{"compound": "InF₃(011̄2) slab", "system": "reaction In* + NMe3(g) → In(NMe3)* at a top In atom (originally bonded to 6 F), 1.17 nm² cell", "method": "ωB97M-V//r²SCAN+rVV10", "remark": "not checked against measurements; a state may be metastable", "reaction energy of the ligand's uptake [eV]": -1.20}